First-principles data

[RPBE//rev-vdW-DF2] HI adsorbed on Mo(110) with a precoverage of 12.5 CO nm⁻², surface cell area 1.12 nm² (remark: the same calculation in rev-vdW-DF2 missed its lab check on clean surfaces): adsorption energy ΔE_ads (exothermic negative) = 0.06 eV
[DFT (LDA)] layered hexagonal (held flat) ZnO with S on 4.17% of the anion sites, Zn48O46S2 cell at its equilibrium lattice parameters (remark: not checked against measurements): lattice constant a = 3.386 angstrom, cell parameter c = 4.497 angstrom
[LAK on r²SCAN geometries] amorphous oxide of In and Zn in the atomic ratio 1:3, O atom (bonded to 5 Zn at 1.96 to 2.21 Å), undefected host, quenched structure no. 5 (remark: such values missed their lab check; a learned potential made the glass): oxygen-17 quadrupolar coupling C_Q = 1.94 MHz
[LAK on r²SCAN geometries] α-Ga2O3 in space group R-3c with Sn on 1.56% of its Ga sites, N(Sn) = 6.5×10²⁰ cm⁻³, neutral dopants on a regular lattice, r2SCAN cell of the dopant-free crystal, SOC off (remark: the same calculation in HSE06 missed its lab check): calculated doped-minus-undoped band gap difference using the host-like band edges = -0.038 eV
[HSE06-D3(BJ)//r²SCAN+rVV10] α-AlF3(11-20), reaction Al* + 3 F* + 2 NH3(g) → Al vacancy + AlF3(NH3)2(g) at a top Al atom (originally bonded to 5 F), 1.39 nm² surface cell (remark: not checked against measurements): overall reaction energy per atom removed = 1.19 eV
[r²SCAN+rVV10 with HSE06 band edges] α-Sb2Te3, Re_Sb (remark: an unsure finite-size correction; spin-orbit coupling matters here, and is left out; less sure for a partly filled d or f shell; a lower state may be missing; a charge may not be stable; this method missed its lab check): (0/+1) charge transition level above the VBM = 0.27 eV, (0/+1) charge transition level below the CBM = 0.16 eV
[DFT-r2SCAN] bixbyite In2O3, (Ga_In–Hf_In) defect complex, +1 charge state, at the In site coordinated by 6 O (2.18 Å) and the one coordinated by 6 O (2.13–2.23 Å): QTAIM charge of a single In atom 4.5 Å away from the defect centre = 1.93 e, QTAIM charge of a single In atom 4.7 Å away from the defect centre = 1.93 e, QTAIM charge of a single In atom 5.3 Å away from the defect centre = 1.94 e
[DD-r²SCAN] wurtzite ZnO, Se_O, spin state with total moment 0 μB for defect charge +2 and 1 μB for defect charge +1 (remark: one vibration describes it poorly; such barriers missed their lab check, and real ones can be far lower): classical hole capture barrier at charge +1 from the configuration coordinate diagram = 0.63 eV